Computed values

Within PBEsol + Boltzmann transport with a constant relaxation time, Bi2Ir2O7 (Fd-3m) (r2SCAN structure) (remark: the same calculation in r2SCAN missed its lab check on Hall coefficients for a constant mean free path) is found to have an ordinary weak-field Hall coefficient at 295 K (negative if electron-like) of 2.92 ×10⁻¹⁰ m³/C.